* trigonal Mg3Nb6O11 (P-3m1, #164): r2SCAN, without spin-orbit coupling, averaged at 300 K, over all directions average hole effective mass 2.11 mₑ
* zinc-blende MgSe (F-43m, #216): r2SCAN+rVV10, averaged at 300 K average hole effective mass 1.29 mₑ
* TlCu2TaS4 (Ama2): r2SCAN, averaged at 300 K, over all directions average hole effective mass 1.70 mₑ
* rhombohedral PbGeO3 (R-3, #148): r2SCAN, averaged at 300 K, over all directions average hole effective mass 2.76 mₑ
* rhombohedral Sn2O3 (R-3, #148): r2SCAN, averaged at 300 K, over all directions average hole effective mass 0.82 mₑ
* monoclinic NaTlS3 (Cm, #8): r2SCAN+rVV10, without spin-orbit coupling, averaged at 300 K, over all directions average hole effective mass 2.30 mₑ
* MgTiN2 (R-3m): r2SCAN, averaged at 300 K, over all directions average hole effective mass 0.49 mₑ
* ilmenite-type CuVO3 (R-3): r2SCAN, averaged at 300 K, over all directions average hole effective mass 4.44 mₑ
* inverse spinel Zn2SnO4 (Imma, #74): r2SCAN+rVV10, averaged at 300 K average hole effective mass 2.22 mₑ
* rhombohedral ZnHfF6 (R-3, #148): r2SCAN+rVV10, averaged at 300 K average hole effective mass 3.36 mₑ
* cubic ordered Cd0.75Zn0.25S (P-43m, #215): r2SCAN+rVV10, without spin-orbit coupling, averaged at 300 K, over all directions average hole effective mass 0.92 mₑ
* NiSiO3 (C2/c): r2SCAN+U, without spin-orbit coupling, averaged at 300 K, over all directions average hole effective mass 3.22 mₑ